Within ωB97X-D3(BJ), gaseous C6F6⁺ (doublet, cation of: hexafluorobenzene) is found to have a minimum Hirshfeld atomic charge q(F) of 0.03 e, a most positive stockholder (Hirshfeld) charge of any F atom of 0.07 e, a minimum Hirshfeld atomic charge q(C) of 0.10 e, a most positive stockholder (Hirshfeld) charge of any C atom of 0.18 e, a minimum Hirshfeld atomic spin population ρ_s(F) of 0.01 and a maximum Hirshfeld spin population on a single F atom of 0.10.